Simulation summary

Mg3HgS4 in #31 by r2SCAN+SOC -> r2SCAN gap with SOC 2.66 eV
Y2AlTe in Cmcm by r2SCAN+rVV10 -> ρλ along the worst axis 36.7 ×10⁻¹⁶ Ω m²
kesterite-type CZTS by r2SCAN shifted to the HSE06 gap -> calculated absorption edge offset above Eg 0.05 eV, absorption threshold for vertical transitions at α = 10 μm⁻¹ 2.21 eV, direct optical absorption coefficient α at λ = 589 nm 8.5 per μm, photovoltaic efficiency limit of a 0.5 μm film from direct optical transitions 31.9 %
YPt2Cu in #123 by DFT (r2SCAN) -> shortest Pt–Cu bond length 2.85 angstrom, shortest Y–Pt bond length 2.85 angstrom
BaCa2CuF8 in #2 by r2SCAN+U -> modulus of the calcium nuclear quadrupole coupling e²Qq/h 1.79 MHz, highest NQR transition frequency for Ca 0.362 MHz, electric field gradient (EFG) Vzz at copper nuclei -15.1 ×10²¹ V/m², electric field gradient asymmetry η at the copper nucleus 0.06, modulus of the copper nuclear quadrupole coupling e²Qq/h 80.1 MHz, highest NQR transition frequency for Cu 40.1 MHz
Sc2MgAl5 in #38 by DFT (r2SCAN) -> width of the energy range where the principal components of Re ε differ in sign 0.00 eV, mean interband ε″ (800–2500 nm) 37
Zr5Si3Sb in P63/mcm by DFT (r2SCAN) -> shortest Zr–Si bond length 2.70 angstrom, shortest Zr–Sb bond length 2.82 angstrom, nearest-neighbour Zr–Zr distance 2.89 angstrom
ZnInVF6 in #5 by r2SCAN+U -> B/G ratio 3.24, P-wave velocity VP 3.70 km/s, shear wave velocity 1.73 km/s, mean sound speed 1.95 km/s, T_Debye 229 K, theoretical minimum κL 0.62 W m⁻¹ K⁻¹